r2SCAN meta-GGA gives ScZr2Se3 [P-3m1] a magnetic moment per atom of 0.00 Bohr magnetons per atom. r2SCAN meta-GGA gives RbB5C [P4mm] a magnetic moment per atom of 0.00 Bohr magnetons per atom. r2SCAN meta-GGA predicts that Li2BaSi [Pmmn] has a magnetic moment per atom of 0.00 Bohr magnetons per atom. r²SCAN+rVV10 gives BaHSBr [P6_3mc] a magnetic moment per atom of 0.00 Bohr magnetons per atom. r2SCAN meta-GGA predicts that GeS [P6_3mc] has a magnetic moment per atom of 0.00 Bohr magnetons per atom. vdW-DF-cx gives SnGeI4 [P2/m] a magnetic moment per atom of 0.00 Bohr magnetons per atom. r²SCAN+rVV10 predicts that Na2TeO3 [P2_1/c] has a magnetic moment per atom of 0.00 Bohr magnetons per atom. DFT (PBEsol) predicts that LiPd4InSi [P4/mmm] has a magnetic moment per atom of 0.00 Bohr magnetons per atom. r²SCAN+rVV10 gives WMoS4 [Cm] a magnetic moment per atom of 0.00 Bohr magnetons per atom. r2SCAN meta-GGA gives Li5NbSi2O9·H2O [P1] a magnetic moment per atom of 0.00 Bohr magnetons per atom. DFT (PBE) predicts that ThIrB [P21/c] has a magnetic moment per atom of 0.00 Bohr magnetons per atom. r²SCAN+rVV10 predicts that Cs2KSbS4 [I-42m] has a magnetic moment per atom of 0.00 Bohr magnetons per atom. r2SCAN meta-GGA predicts that Li2PtH [R-3m] has a magnetic moment per atom of 0.00 Bohr magnetons per atom. r²SCAN+rVV10 predicts that Cu2CdTiSe4 [P-42m] has a magnetic moment per atom of 0.00 Bohr magnetons per atom. r2SCAN meta-GGA gives GeCN2 [P2/c] a magnetic moment per atom of 0.00 Bohr magnetons per atom. DFT (PBE) predicts that SrNi2Si2 [I4/mmm] has a magnetic moment per atom of 0.00 Bohr magnetons per atom. r²SCAN+rVV10 predicts that Sn3Te2Br2 [R-3m] has a magnetic moment per atom of 0.00 Bohr magnetons per atom. r²SCAN+U gives Co2TeO6 [P-31m] a magnetic moment per atom of 0.00 Bohr magnetons per atom. r2SCAN meta-GGA gives RbLiCdO2 [C2/m] a magnetic moment per atom of 0.00 Bohr magnetons per atom. r2SCAN meta-GGA gives CdGe(PO4)2 [C2/m] a magnetic moment per atom of 0.00 Bohr magnetons per atom. rev-vdW-DF2 predicts that PbThI6 [P312] has a magnetic moment per atom of 0.00 Bohr magnetons per atom. r2SCAN meta-GGA predicts that BeP8 [P-31m] has a magnetic moment per atom of 0.00 Bohr magnetons per atom. r²SCAN+rVV10 gives K3SbSeS3 [R3c] a magnetic moment per atom of 0.00 Bohr magnetons per atom. r2SCAN meta-GGA predicts that Nb2OsH2 [I4/mmm] has a magnetic moment per atom of 0.00 Bohr magnetons per atom.